Calculated properties

Within r2SCAN, Sc3MgN (Pm-3m) is found to have a formation energy of -0.90 eV/atom.
Ti4Au2SiC2 (P63/mmc) was studied in PBEsol, where its formation energy equals -0.74 eV/atom.
Within r2SCAN, Mo<sub>15</sub>Se<sub>19</sub> (P6<sub>3</sub>/m) is found to have a formation energy of -0.58 eV/atom.
Within r2SCAN, Sn<sub>3</sub>InPt<sub>4</sub>Hf<sub>4</sub> (P-43m) is found to have a formation energy of -1.02 eV/atom.